First-principles data

compound; case; theory; remark; isotropic hyperfine interaction with the indium-115 nucleus [MHz]; principal value of A(¹¹⁵In) with the smallest magnitude [MHz]; principal value of A(¹¹⁵In) with the second-largest magnitude [MHz]; principal value of A(¹¹⁵In) with the largest magnitude [MHz]
InGaZnO4 in a low-density amorphous state at 5.53 g/cm³; "In atom (neighbours O at 2.09, 2.10, 2.13 and 2.18 Å; nearest metal In at 3.04 Å; 2.18 Å from the defect) at an O vacancy (charge +1; the missing O was bonded to 4 In; nearest metals In at 2.2 Å, In at 2.3 Å, In at 2.5 Å, In at 2.5 Å and Ga at 3.5 Å)"; LAK on r2SCAN geometries; "not checked against measurements; a learned potential made the glass; the isotropic part lacks core polarization; this form is never the stable one in HSE06"; 1750; 1703; 1709; 1839